Computed values

## GaPS2TeSe (P1, no. 1)
DFT (PBEsol) results
heat of formation: -0.27 eV/atom

## intermetallic CaGa6 (P4/mmm, no. 123)
DFT-LDA results
remark: doubtful: it includes the strain energy of another functional's geometry
heat of formation: -0.27 eV/atom

## HfNbC2 (hafnium niobium carbide) (R3m, no. 160)
r2SCAN meta-GGA results
heat of formation: -0.67 eV/atom

## HfSnSe2Te2 (P-3m1, no. 164)
HSE06 hybrid DFT results
remark: doubtful: it includes the strain energy of another functional's geometry
heat of formation: -0.78 eV/atom